DFT results

Crystal; Symmetry; Case; Theory; Result
ZnAu2Al; #123; in the MgAu2Al lattice; HSE06; "density of states N(E) averaged over approximately E_F ± 0.2 eV 0.210 states/eV per atom; mean carrier speed at the Fermi energy 13.32 10⁵ m/s"
Y6InBiO2; #225; -; HSE06; density of states N(E) averaged over approximately E_F ± 0.2 eV 0.801 states/eV per atom
V2TaNbC4; #25; -; vdW-DF3-opt1; density of states N(E) averaged over approximately E_F ± 0.2 eV 0.470 states/eV per atom
V2Rh; Fd-3m; -; LDA; density of states N(E) averaged over approximately E_F ± 0.2 eV 0.506 states/eV per atom